Calculated properties

| compound | symmetry | system | functional | remark | result |
|---|---|---|---|---|---|
| clean (111) surface of platinum | - | O atom (bonded to H and C, and to Pt of the surface) of intact adsorbed EtOH, coverage 0.94 per nm² | PBEsol ΔSCF on r²SCAN+rVV10 geometries | - | BE(O 1s) relative to the Fermi edge with single-line experimental calibration 532.25 eV |
| Pd2In | Pnma | (111) top surface, current along [1-10], single crystal with fully diffuse surfaces | r²SCAN + a Boltzmann size-effect model | not checked against measurements; its bulk resistivity comes from a calculation that missed its lab check | electrical resistivity at T = 295 K for a square cross-section interconnect line with 5 nm width 64.4 uOhm cm; electrical resistivity at T = 295 K for a square cross-section interconnect line with 10 nm width 41.3 uOhm cm; electrical resistivity at T = 295 K for a square cross-section interconnect line with 20 nm width 29.5 uOhm cm |
| wurtzite GaN | P63mc | Mn on Ga's site next to interstitial H, charge 0, spin 5/2, about C3v symmetry, nucleus: N with 4 Ga at 1.99 to 2.00 Å and 1 Mn at 2.46 Å, 2.46 Å from the atom with the most spin | r²SCAN on HSE06 geometries | - | ¹⁴N nuclear quadrupole coupling constant 0.37 MHz; site spin magnetisation (Voronoi-cell integration) 0.073 electrons |
| amorphous mixed oxide of indium, gallium and zinc in the atomic proportions 3:2:1 | - | Ga atom (bonded to 4 O; to 5 O without the defect; 3.50 Å from the defect) at an O vacancy holding two H (charge 0; as two H on metals; the missing O was bonded to 2 In and 2 Ga; nearest metals Ga at 1.6 Å, Ga at 1.9 Å, In at 2.9 Å, In at 3.4 Å and In at 3.5 Å) | r²SCAN | not checked against measurements; a learned potential made the glass; includes a lasting rearrangement of the glass; with the core hole its sign may differ | initial-state contribution to the Ga 1s binding energy shift from the average over Ga atoms in the defect-free film 0.29 eV; initial-state contribution to the Ga 1s binding energy shift, referenced to the same atom with no defect present 0.39 eV |
| reaction Al(CH3)(Cp)* → Al(CH3)* + (Cp)* on Al/Ru-terminated RuAl(110) | - | - | RPBE//rev-vdW-DF2 | this method puts whole depositions too far uphill; an adsorbate's ring lies on the surface, and has nearly left its metal | reaction energy with each species adsorbed separately -0.51 eV |
| cubic Y2O3 | - | yttrium-site germanium, on the Y site with 6 O neighbours at a mean 2.28 Å, net spin 1 μB at charge 0 and 0 μB at charge -1 | DD-r²SCAN | one charge is never the lowest (negative U); one vibration describes it poorly; such barriers missed their lab check, and real ones can be far lower | classical electron capture barrier at charge 0 from the configuration coordinate diagram 0.62 eV; non-radiative electron-capture barrier by Marcus theory, starting from charge state 0 0.26 eV |
| reaction Mo(CH2CHCH2)Cp(CO)2* + H* → MoCp(CO)2* + CH3CHCH2* on Mo(111) | - | - | harmonic transition-state theory on r²SCAN+rVV10//rev-vdW-DF2 | the same calculation in rev-vdW-DF2 missed its lab check on barriers; the saddle is only one stage's, and another may be higher; the barrier may be far too high, as the path may not begin at the reactant's lowest pose; DFT didn't follow the whole path | log10 of the forward reaction rate per site in s⁻¹ at unit coverages and 200 °C -2.9; log10 of the forward reaction rate per site in s⁻¹ at unit coverages and 300 °C 0.0; log10 of the forward reaction rate per site in s⁻¹ at unit coverages and 400 °C 2.0; log10 of the reverse rate coefficient in s⁻¹ per surface site at 300 °C, for unit coverages of the reacting species -3.0 |
| m-HfO2 | - | magnesium-scandium pair (Mg_Hf–Sc_Hf), charge 0, spin 1/2, about C1 symmetry, nucleus: O with 1 O at 1.33 Å, 1 Sc at 2.28 Å, 1 Hf at 2.30 Å and 1 Mg at 2.44 Å, with the most spin | HSE06 | - | principal component of A(¹⁷O) with the smallest absolute value 31.5 MHz; intermediate-magnitude principal value of the ¹⁷O hyperfine tensor 34.4 MHz; principal component of A(¹⁷O) with the largest absolute value -202 MHz; core-polarization contribution to the ¹⁷O isotropic hyperfine coupling constant 64.6 MHz |
| Ge-Si bond oxidation by H2O2(aq) (SiGe under native oxide, cluster model Ge(OSiH3)2(SiH3)-SiH3) | - | 3 further explicit waters, etchant at 1 mol/L, multistep oxidation | ωB97M-V/C-PCM//B3LYP-D4 | this method missed its lab check; ωB97M-V's barriers for Ge and SiGe are far above those from measured etch rates | ΔG‡ at 25 °C (maximum rise in G from the reactants or any prior minimum) 89.4 kJ mol⁻¹; log10 of the Eyring rate constant per bond (s⁻¹) at 25 °C and 1 M etchant -2.9 |
| amorphous Ga-Zn oxide (Ga:Zn = 1:2) | - | Ga atom (with a share of the trapped electrons; neighbours O at 1.92, 1.92 and 1.98 Å; nearest metal Zn at 2.62 Å; 3.78 Å from the defect) at an O vacancy holding one H (charge -1; as H on metal; the missing O was bonded to 4 Zn; nearest metals Zn at 1.7 Å, Zn at 2.0 Å, Zn at 2.3 Å, Zn at 2.7 Å and Zn at 3.3 Å) | r²SCAN | a learned potential made the glass; it may ionize in a larger cell; metals trap two of the electrons, and in HSE06 such forms are almost never as stable as charge +1; includes a lasting rearrangement of the glass | change in s-orbital occupation in the atomic sphere relative to the same atom in the defect-free structure 0.16 |
| gas-phase dissociative electron attachment e⁻ + BMe2(tBu) → BMe(tBu) + CH3⁻ | - | - | CCSD(T)//ωB97X-D3(BJ) | not checked against measurements | thermochemical threshold E_th(0 K) 4.33 eV |
| clean (0001) surface of ruthenium | - | surface Ru atom (bonded to 9 Ru, and to N of the adsorbate; 0.1 Å above the adsorbate-free surface's top heavy atom) beside intact adsorbed (3-aminopropyl)triethoxysilane, coverage 0.63 per nm² | r²SCAN on r²SCAN+rVV10 geometries | - | net Bader charge of the ruthenium atom in the ground state 0.10 e; q_Bader(Ru) with the core hole (hole charge included) -0.18 e |
| gaseous ZnEt(tBu) | - | name: (tert-butyl)(ethyl)zinc | G0W0@ωB97X-D3(BJ)//ωB97X-D3(BJ) | not checked against measurements | BE of occupied level 14 (levels counted from the highest, degeneracies grouped) 16.4 eV; BE of occupied level 15 (levels counted from the highest, degeneracies grouped) 17.9 eV; BE of occupied level 16 (levels counted from the highest, degeneracies grouped) 19.8 eV; BE of occupied level 17 (levels counted from the highest, degeneracies grouped) 22.0 eV; BE of occupied level 18 (levels counted from the highest, degeneracies grouped) 23.6 eV; BE of occupied level 19 (levels counted from the highest, degeneracies grouped) 24.8 eV |
| zinc-doped BAs (F-43m) with a dopant concentration of 5.7×10²⁰ atoms/cm³ (1.56% of the boron replaced) | - | periodic array of neutral dopants, at the undoped r2SCAN lattice, no spin-orbit coupling | LAK on r²SCAN geometries | not checked against measurements | depth of the Fermi level below the VBM 0.222 eV; conduction band minimum relative to the Fermi level 1.786 eV |
| amorphous mixed oxide of indium, gallium and zinc in the atomic proportions 2:1:3 | - | O atom (neighbours Zn at 2.07 Å (which has 4 O), In at 2.12 Å (6 O), In at 2.12 Å (6 O), Zn at 2.18 Å (4 O), Zn at 2.40 Å (5 O); 2.4 Å from the defect) at an O vacancy with one H 2.6 Å away (charge -1; as H on metal; the missing O was bonded to 3 In and 1 Zn; the metals nearest to the vacant site are In at 1.8 Å, Zn at 2.3 Å, In at 2.3 Å, In at 2.6 Å and Zn at 2.8 Å) | LAK ΔSCF on r²SCAN geometries | not checked against measurements; a learned potential made the glass; it may ionize in a larger cell; metals trap two of the electrons, and in HSE06 such forms are almost never as stable as charge +1; without the cell's charged background, about 0.2 eV higher per unit of positive charge | O 1s XPS binding energy shift vs. the mean over O atoms in the defect-free film -0.61 eV |
| amorphous Si3N4 with 4.3 NH2 and 4.3 NH per nm² | - | etch step (*N)Si(OH)3 + H2O(g) → *NH + Si(OH)4(g) (H2O breaking the last Si-N back bond; once the site has reacted with 2 H2O), at the Si that starts bonded to O at 1.62, O at 1.64, O at 1.64 and N at 1.75 Å, whose 1.75 Å bond breaks, 1.16 nm² cell | r²SCAN+rVV10 | this method missed its lab check on barriers; its edge-sharing tetrahedra may be unusually reactive; one patch of a glass that a learned potential made; one site of one small amorphous model; the surface is metastable, as it has a lower form | reaction barrier measured from the adsorbed initial state 1.66 eV |
| amorphous Ga-Zn oxide (Ga:Zn = 1:5) | - | O atom (bonded to 4 Zn; 2.24 Å from the defect) at an O vacancy holding two H (charge +2; as one H on metal and a hydroxyl; the missing O was bonded to 1 Ga and 3 Zn; nearest metals Ga at 1.7 Å, Zn at 2.1 Å, Zn at 2.1 Å, Zn at 2.3 Å and Zn at 3.4 Å) | r²SCAN | not checked against measurements; a learned potential made the glass; without the cell's charged background, about 0.2 eV higher per unit of positive charge; with the core hole its sign may differ | initial-state contribution to the O 1s binding energy shift from the average over O atoms in the defect-free film 0.41 eV; initial-state contribution to the O 1s binding energy shift, referenced to the same atom with no defect present 0.77 eV |
| GaN(0001)–Al2O3 interface structure | - | Ga atom (bonded to 4 N at 1.91 to 2.05 Å; 3.2 Å from the defect's centre; 4.3 Å into the GaN from the interface at the N face (000-1) of GaN) at a Ga vacancy (charge +3; 4.2 Å into the GaN from the interface at the N face (000-1) of GaN) in a stack | r²SCAN ΔSCF on HSE06 geometries | atoms' shifts narrowly missed their lab check; one small model of the interface; the glass has partly ordered; atoms move off their sites; not converged with the cell's size | Ga 2p chemical shift relative to the same atom in the absence of the defect 0.82 eV |
| trigonal Te | P3121 | interstitial argon atom, with the pure elements as reservoirs | rev-vdW-DF2 with HSE06 band edges | an unsure finite-size correction; a lower state may be missing; not converged with the cell's size; not checked against measurements | formation energy for E_F in the middle of the band gap 2.41 eV; thermodynamically stable charge state at E_F = E_VBM + E_g/2 0.00 e |
| clean (0001) surface of cobalt | - | F atom (bonded to 3 Co of the surface; one of 2 alike) of reacted SF4 (split into F2S (on Co) and 2 × F (on Co)), coverage 1.19 per nm² | RPBE ΔSCF on r²SCAN+rVV10 geometries | its lab check passed, but had no case like this; other products may be lower | BE(F 1s) relative to the Fermi edge with single-line experimental calibration 683.75 eV |
| transition state for the gas-phase ligand-exchange reaction HfI4 + TiCl4 → HfClI3 + TiCl3I | - | singlet path, step 2 of 2 | ωB97X-D3(BJ) | - | r_Ti–I (bond formed during the reaction) 2.55 Å; MBO of the Ti–I bond that forms in the reaction 1.12 |
| manganese-doped SiGe (F-43m) with a dopant concentration of 7.3×10²⁰ atoms/cm³ (3.12% of the silicon replaced) | - | ordered alloy, periodic array of neutral dopants, at the undoped r2SCAN lattice, no spin-orbit coupling | LAK on r²SCAN geometries | not checked against measurements; its carriers are neither clearly free nor bound; the valence band edge is ill-defined | computed centroid of the second-lowest majority-spin impurity band in the band gap, measured from the valence band maximum 0.43 eV; computed lowest energy of the second-lowest majority-spin impurity band in the forbidden gap, measured from the valence-band maximum 0.24 eV; computed top of the second-lowest majority-spin impurity band in the gap above the valence band edge 0.68 eV; occupation of the second-lowest majority-spin in-gap impurity band 4 %; Mn site projection of the second-lowest spin-majority in-gap defect band 21 %; contribution of the neighbors of Mn to the second-lowest majority-spin impurity band in the gap 31 % |
| thermal ALD of Ni2Al3 on Al-terminated Ni2Al3(10-11) from Ni(Me-amd)2, then Al(CH3CH(CH2)CH3)3 | - | doses: 10 Pa for 2 s then 100 Pa for 10 s, with 5 s purges, Me-amd: N,N'-dimethylacetamidinate | a mean-field microkinetic model on RPBE//rev-vdW-DF2 (worse than guessing on published processes) | this model missed its lab check; growth from the precursor alone may be false; the precursor already loosens a ligand as it lands; the model has no sink for the precursor's carbon, so any that stays limits growth; saturation is unsure, as dense layers rebuild the surface; no growth of Ni2Al3, with solid AlN favoured; that may be false, as this functional puts deposition too far uphill; not yet steady; deposition starts late, within 200 more cycles | net GPC (Al, 100 °C) 0.00 atoms/nm²; net GPC (Ni, 100 °C) 0.061 atoms/nm² |
| alpha-Al2O3 | R-3c | magnesium-yttrium pair (Mg_Al–Y_Al), in its lowest form at each charge | HSEsol | the supercell may bias an open shell's anisotropy; not checked against measurements | lowest diagonal component of the elastic dipole tensor in its principal axes, for charge state +1 and a Fermi level at the valence band edge (positive if it swells the crystal) 26.3 eV; elastic dipole P_mid (intermediate eigenvalue, positive for outward expansion of the crystal), charge +1, E_F = VBM 29.3 eV; elastic dipole tensor, max. principal value (q = +1, E_F at VBM, > 0 for expansion) 35.4 eV |
| a bilayer of H-WSeTe (Se-W-Te from the bottom) in AbA AcA stacking | - | sites lettered from the bottom, anions in capitals | optB86b-vdW | not checked against measurements; sensitive to the choice of valence shells | energy measured from that of the AbA BaB registry 85.36 meV per unit cell; spacing of the atomic planes bounding the van der Waals gap 3.922 Å |
| organosilicate glass (SiCOH) with one methyl group to three Si (modelled as Si30C10O55H30) | - | reaction Si-O + CH3OH → Si-OCH3 + H-O of one molecule with one Si-O bond, at one 1.63 Å bond picked for a low transition state, with the attacked Si bonded to 4 O, and the leaving O to 2 Si at an angle of 126° to the bond | rev-vdW-DF2 on r²SCAN+rVV10 geometries | barely checked against measurements; the glass is a bond-switching model; probably about 0.2 eV too low, to judge by coupled cluster on molecules | transition state energy E_TS (referenced to the free gas and pristine glass) 0.28 eV; activation energy relative to the molecule's lowest-energy state next to the bond 0.86 eV |
| amorphous In-Ga-O with In:Ga = 3:1 | - | In atom (bonded to 5 O and 1 H; to 6 O without the defect; 1.92 Å from the defect) at an O vacancy holding two H (charge 0; as two H on metals; the missing O was bonded to 4 In; nearest metals In at 2.2 Å, In at 2.2 Å, In at 2.2 Å, In at 2.4 Å and In at 3.7 Å) | HSE06 on r²SCAN geometries | such values missed their lab check, which had only other elements; a learned potential made the glass; the sign means little, as η is near 1 | ¹¹⁵In nuclear quadrupole coupling constant (C_Q) -206 MHz |
| Ir | Fm-3m | brittle cleavage on a (111) plane containing an interstitial hydrogen layer, 15.63 H per nm² or 1 per primitive cell of the plane, neutral cell, cut between atomic planes 2.22 Å apart | r²SCAN+rVV10 on r²SCAN geometries | not checked against measurements | relaxed W_sep (total for the two surfaces) 2.08 J m-2 |
| amorphous mixed oxide of indium, gallium and zinc in the atomic proportions 2:3:1 | - | O atom (bonded to 2 In, 1 Ga and 1 Zn; 3.90 Å from the defect) at interstitial H (charge -1; as a hydroxyl; nearest metals In at 2.6 Å, Ga at 2.8 Å, In at 2.9 Å, Ga at 3.0 Å and In at 3.1 Å) | r²SCAN | such values missed their lab check; a learned potential made the glass; metals trap two of the electrons, and in HSE06 such forms are almost never as stable as charge +1; includes a lasting rearrangement of the glass | ¹⁷O NMR quadrupolar coupling parameter C_Q -3.00 MHz; electric field gradient asymmetry parameter 0.81 |
| β-Ga2O3 | C2/m | As on O's site, on the 4i site with 3 Ga neighbours at a mean 1.87 Å | r²SCAN | this charge state isn't settled | Bader charge on As for defect charge state q = +7 2.87 e |
| otherwise hydrogen-covered germanium (001)-(2×1) surface | - | reaction Si3H8(g) → Si3H7* + H* (dissociative adsorption) at the two atoms of one dimer (bare Ge and bare Ge), 2.56 nm² cell | transition-state theory on HSE06-D3(BJ)//r²SCAN+rVV10 with a ωB97M-V cluster correction | r2SCAN+rVV10 missed its lab check on barriers | log10 of the gas-surface reaction rate in s⁻¹ per free site at a reactant gas pressure of 1 Torr and 300 °C 1.0; log10 of the gas-surface reaction rate in s⁻¹ per free site at a reactant gas pressure of 1 Torr and 400 °C 0.8; log10 of the gas-surface reaction rate in s⁻¹ per free site at a reactant gas pressure of 1 Torr and 500 °C 0.8; lg(k/s⁻¹), adsorbed state → TS, at 300 °C 6.8; lg(k/s⁻¹), adsorbed state → TS, at 400 °C 7.6; lg(k/s⁻¹), adsorbed state → TS, at 500 °C 8.1 |
| wurtzite AlN | - | hafnium-lithium pair (Hf_Al–Li_Al), charge +1, spin 1, about Cs symmetry, nucleus: Al with 4 N at 1.87 to 1.89 Å, 1.89 Å from the atom with the most spin, mean of 2 alike, the higher in isotropic coupling's size of 2 such | HSE06 | the isotropic part lacks core polarization | ²⁷Al isotropic hyperfine coupling constant -14.2 MHz; ²⁷Al dipolar hyperfine coupling b (A_∥ = a_iso + 2b) 0.57 MHz |